DFT results

| crystal | case | functional | surface formation energy [J m-2] |
|---|---|---|---|
| Th2S3-type Ti₂O₃ | (100) surface plane | r2SCAN | 1.70 |